{"compound": "Ni2RhPtSi2", "space_group": "P4mm", "method": "r2SCAN", "plasma energy [eV]": 3.80, "vF,rms [×10⁵ m/s]": 4.45, "resistivity–mean free path product (ρλ) [×10⁻¹⁶ Ω m²]": 15.9, "lowest Drude plasma frequency [eV]": 3.65, "plasma frequency along the direction where it is highest [eV]": 3.87, "best-axis ρλ [×10⁻¹⁶ Ω m²]": 15.6}
{"compound": "yttrium nickel antimonide YNiSb", "space_group": "P63mc, hexagonal", "method": "r2SCAN", "heat of formation [eV per atom]": -0.9}
{"compound": "magnesium nickel silicide MgNiSi2", "space_group": "Cmcm, orthorhombic", "method": "r2SCAN", "Ni 3d partial density of states at the Fermi level per eV per Ni atom": 0.30, "Si 3p partial density of states at the Fermi level per eV per Si atom": 0.20}
{"compound": "YZr6Sn4", "space_group": "R-3m", "method": "r2SCAN", "interband part of Im ε(ω) at a photon energy of 0.5 eV": 84, "interband part of Im ε(ω) at a photon energy of 0.75 eV": 53, "interband part of Im ε(ω) at a photon energy of 1 eV": 27, "interband part of Im ε(ω) at a photon energy of 1.25 eV": 20, "interband part of Im ε(ω) at a photon energy of 1.5 eV": 16, "interband part of Im ε(ω) at a photon energy of 2 eV": 16}
{"compound": "Y-Mg-Ag compound YMgAg", "space_group": "P-62m, hexagonal", "method": "r2SCAN", "average QTAIM charge of Y [e]": 1.55, "average QTAIM charge of Mg [e]": 1.22, "average QTAIM charge of Ag [e]": -2.77}
{"compound": "Hf-Pt-Cu compound HfPt6Cu5", "space_group": "Cmmm, orthorhombic", "method": "r2SCAN", "ε′(633 nm)": -4.0, "Im(ε) at 633 nm": 19}
{"compound": "lithium manganese ruthenium oxide Li2MnRuO6", "space_group": "C2, monoclinic", "method": "r²SCAN+U", "hole effective mass along a [m_e]": 1.4, "hole effective mass along [010] [m_e]": 2.6}
{"compound": "barium palladium nitride Ba8PdN2", "space_group": "C2/m, monoclinic", "method": "r²SCAN+rVV10", "worst-axis resistivity scaling figure of merit ρ0 × λ [×10⁻¹⁶ Ω m²]": 133, "spin polarization P of the electric current [%]": 0.0}
{"compound": "Li2AgAsSe4", "space_group": "I-4, tetragonal", "method": "HSE06", "calculated electronic band gap [eV]": 1.9}
{"compound": "Ag2HgSF2", "space_group": "Cmcm, orthorhombic", "method": "r2SCAN", "effective mass of electrons along the crystallographic a axis [m_e]": 0.37, "electron effective mass along b [m_e]": 0.43, "c-axis electron effective mass [m_e]": 0.56}
{"compound": "Na3LiPu3S8", "space_group": "R-3m", "method": "r2SCAN", "heat of formation [eV per atom]": -1.7}
{"compound": "Nb4GeC2Sb", "space_group": "P-6m2, hexagonal", "method": "r2SCAN", "bulk modulus K [GPa]": 191}